DFT-PBE run on molybdenum trisulfide, atomically thin sheet, +1.5% uniaxial strain along a shortest lattice vector, other dimensions held (remark: doubtful: the cells may differ in a second way, such as a distortion that only some of them made, so their differences needn't come from the stated change) finished: hole mass (harmonic mean over directions) = 4.773 m_e, energy relative to the unstrained cell = 0.513 meV/atom
DFT-PBE run on monoclinic GeSn2N4 (P21/m) finished: mean electron effective mass = 0.11 m_e
DFT-PBEsol run on zinc-blende InAs (F-43m) finished: bulk modulus = 56 GPa; vs observed: bulk modulus 58 GPa (cubic)
rSCAN run on monoclinic TiMoS3 (P21/m) finished: density of states within about 0.2 eV of the Fermi level = 0.364 states/eV per atom
SCAN run on orthorhombic Mn6Pt5Cu (Pmmm) (remark: doubtful: it includes the strain energy of another functional's geometry) finished: formation energy = -0.61 eV/atom
GLLB-SC run on trigonal ordered In0.5Ga0.5N (P3m1), +1% uniaxial strain along [0001], other dimensions held finished: hole mass (harmonic mean over directions) = 0.347 m_e
DFT-r2SCAN run on PbBi2TiO6 (R3), -1% biaxial strain in the (0001) plane finished: volume = 14.9 Å³/atom
PET-MAD-S 1.6+D3(BJ) (machine-learned potential) run on orthorhombic LiAgH2 (Pmn21) finished: volume = 10.4 Å³/atom